At the B3LYP-D4/C-PCM level, the fourth transition state in the aqueous cleavage of the Si-O bond of SiF3-OSi(OH)3 (a cluster model of SiO2) by water (helped by ethylenediamine) (3 further explicit waters, etchant at 1 mol/L, associative path; at this point: Si-O breaks and H transfer) shows a Si(central)–O(leaving) bond length of 2.397 Å and an absolute value of the imaginary frequency of 70 cm⁻¹.

At the HSE06 level, an O vacancy holding one H in amorphous InGaZnO4 of low density (5.24 g/cm³) (remark: a learned potential made the glass; not checked against measurements; leaves out levels buried in the valence band; some of its traps are shallow in r2SCAN, and may ionise in a larger cell) shows a scatter (standard deviation) over sites of the occupied Kohn-Sham defect level, q = -1 of 0.38 eV.

According to r²SCAN+rVV10, the etch step (*O)2Si(OH)2 + HCOOH(g) → (*O)Si(OCHO)(OH)2 + *OH (HCOOH breaking the Si-O back bond) on α-quartz SiO2(0001) with 9.7 geminal silanols per nm² (1.44 nm² cell) (remark: so low a frequency is only rough) has a lower bound for the imaginary wavenumber at the transition state of 103 cm⁻¹.

According to ωB97M-V/C-PCM//B3LYP-D4, the aqueous reaction with reactants Br2 and GeH2(GeH3)2 and products HBr and GeHBr(GeH3)2 (1 molar in pure water, molecules treated as undissociated, explicit solvent omitted) (remark: checked against only a few measurements) has a Gibbs free energy of reaction at 25 °C of -185.1 kJ/mol.

According to scalar-relativistic Hartree-Fock, a single gas-phase pair of neutral K and I atoms (lowest-lying state found, classical elastic scattering, repulsive part of the interaction, vs. relative kinetic energy) (remark: not checked against measurements) has a MTCS at 100 eV of 5.26 Å², a MTCS at 300 eV of 3.02 Å², a MTCS at 1000 eV of 1.47 Å² and a MTCS at 3000 eV of 0.715 Å².

According to ωB97M-V//r²SCAN+rVV10, the etch step (*Si)2SiF2 + HF(g) + H2O(g) → (*Si)SiF3 + *SiH + H2O(g) (HF breaking the Si-Si back bond, with H2O as the proton's relay; once the site has reacted with 1 HF) on Si(111), with one H on each top Si atom (1.15 nm² cell) (remark: not checked against measurements) has a co-adsorption energy of both molecules before reaction (negative if bound) of -0.70 eV, an energy of the separated products relative to the separated reactants of -1.29 eV, a reaction energy before product desorption, relative to the separated reactants of -1.53 eV and a desorption energy (E_des) of the gas-phase product of 0.24 eV.

At the HSE06 ΔSCF on r²SCAN+rVV10 geometries level, a C atom (in C8H25HfN4; bonded to 3 H and N; C-N 1.44 Å; one of 6 alike) of reacted Hf(NMe2)4 (turned into C8H25HfN4 (with H from the slab, on O)) on β-Si3N4(0001) with 6.0 OH and 6.0 NH per nm² (coverage 0.67 per nm²) (remark: not checked against measurements; the surface is metastable, as it has a lower form; other products may be lower) shows a C 1s binding energy shift relative to C bonded to 3 H and one N in gas-phase TDMAH of -0.29 eV.

At the r²SCAN-D4//ωB97X-D3(BJ) level, the gas-phase ion-pair formation e⁻ + SnMe3(CH2SiMe3) → SnMe2(CH2SiMe3)⁺ + CH3⁻ + e⁻ (remark: not checked against measurements) shows a thermodynamic threshold (T = 0 K) of 8.84 eV.

According to r2SCAN, B on Si's site next to interstitial C in 4H-SiC (space group P63mc) (4H polytype, charge +1, Cs symmetry, local vibrational mode: the 2nd highest of 5) has a harmonic isotopic shift Δν relative to ¹²C on ¹³C labeling of the defect's C atom of -23.1 cm⁻¹.

According to r²SCAN+rVV10, fluorinated monoclinic ZrO2(001), with 7.5 bridging F per nm², after adsorbing 7.5 HF per nm² (1.07 nm² cell) (remark: a rebuilt layer, which a real surface needn't reach) has a surface-modification-induced change in vacuum level relative to the electrostatic potential at the slab center of -0.21 eV.

According to r²SCAN+rVV10, ZrO2 in the polar orthorhombic phase (space group Pca2_1, No. 29) with uncompensated V_O on 4.69% of O sites (no applied stress, Zr32O61 model cell, single-domain crystal, axis convention: 1 the longest axis, 3 parallel to P on the fluorite-referenced branch) (remark: not checked against measurements) has an elastic stiffness constant C11 of 366 GPa, an elastic stiffness constant C22 of 360 GPa, an elastic stiffness constant C33 of 313 GPa, an elastic stiffness constant C23 of 112 GPa, an elastic stiffness constant C13 of 107 GPa and an elastic stiffness constant C12 of 149 GPa.

At the B2GP-PLYP-D3(BJ)//ωB97X-D3(BJ) level, the gas-phase electron-impact dissociative ionization e + CoCl(CO)2 → CoCl(CO)⁺ + CO + 2e (remark: not checked against measurements) shows a thermodynamic threshold (T = 0 K) of 10.16 eV.

At the r²SCAN with half a core hole level, an O atom (neighbours In at 2.14 Å (which has 6 O), In at 2.21 Å (6 O), In at 2.31 Å (6 O), In at 2.31 Å (6 O)) in In2O3 with an amorphous structure (quenched, defect-free, sample ID 3, 1 eV broadening applied, energy calibrant: measured ZnO peak) (remark: such values missed their lab check; a learned potential made the glass) shows a photon energy at which the O K-edge absorption cross section first reaches 0.25 Mb of 531.12 eV, a centre of gravity of the oxygen K-edge X-ray absorption spectrum over 528–548 eV of 538.30 eV, an oxygen K-edge absorption peak energy (1st of 3 peaks) of 533.0 eV, a hν at the 2nd of 3 O K-edge absorption maxima of 537.6 eV and a position of the 3rd of 3 oxygen K-edge X-ray absorption peaks of 542.4 eV.

At the r²SCAN on r²SCAN+rVV10 geometries level, a Cl atom (bonded to Ti of the surface) of reacted SiHCl3 (split into Cl2HSi (on Ti) and Cl (on Ti)) on pristine TiN(100) (adsorbed at a surface density of 0.86 × 10¹⁴ per cm²) (remark: other products may be lower) shows a Bader effective charge of chlorine in the ground state of -0.69 e, a net Bader charge of the core-ionized chlorine atom, core-hole charge included of -0.01 e and a screening electrons gained by the adsorbate with the core hole (Bader count, which overstates charge transfer) of 0.42.

According to B2GP-PLYP-D3(BJ)//ωB97X-D3(BJ), the gas-phase ion-pair formation e⁻ + Hf(OEt)2 → Hf(OEt)⁺ + OEt⁻ + e⁻ (remark: not checked against measurements) has a thermodynamic threshold (T = 0 K) of 9.61 eV.

According to PBEsol + Landauer transport, the asymmetric 10.9° tilt grain boundary about [0001], (1 -2 1 0)/(1 -3 2 0) in hcp Ru (remark: the same calculation in r2SCAN missed its lab check; a lower structure may exist; a form of nearly equal energy has another resistance) has an AR of 0.355 fΩ m², an average probability that an electron coming from the (1 -2 1 0) grain is reflected of 33.2 %, an average probability that an electron coming from the (1 -3 2 0) grain is reflected of 34.9 % and a G/A (Landauer) of 0.9586 ×10¹⁵ S/m².